First-principles data

According to HSE06, In2HfSiO7 (space group Cm, no. 8) (remark: doubtful: it includes the strain energy of another functional's geometry) has an enthalpy of mixing ΔH_mix from the C2/m end members In2Hf2O7 and In2Si2O7 of 2.830 meV per atom.